DFT results

## Na3U2TiN6 (C2/m)
r2SCAN results
computed band-gap energy (incl. SOC): 0.09 eV

## C3 Ge3 Hf2 Ti4 (C2/c)
r2SCAN results
computed band-gap energy (incl. SOC): 0.00 eV